Simulation summary

When Zr2LaKO6 (space group No. 121) (under biaxial strain of -1.2% in the (001) plane) is calculated with r²SCAN, the effective mass of electrons is 1.41 m₀.

We ran LDA on RbCaBr2I (space group Pmma) (+2.4% uniaxial strain along [001], other dimensions held) and found that its effective mass of electrons is 0.33 m₀.

We ran PBE+U on ordered Sr0.5Ca0.5HfO3 (space group No. 65) and found that its effective mass of electrons is 0.53 m₀.

When Al3B5N8 (space group Cm) (+1% uniaxial strain along [100]) is calculated with PBEsol+D3(BJ), the effective mass of electrons is 0.40 m₀.

When tetragonal barium dioxide is calculated with LDA (VWN), the effective mass of electrons is 0.56 m₀.

When NaBiZr2O6 (space group R3) is calculated with PBEsol, the effective mass of electrons is 0.66 m₀.

We ran AM05 on LaTeCl (space group P4/nmm) (-3.6% uniaxial strain along [110]) and found that its effective mass of electrons is 0.39 m₀.

We ran PBE on ZnGeO3 (space group C2/c) (+3.6% uniaxial strain along [001], other dimensions held) and found that its effective mass of electrons is 0.28 m₀.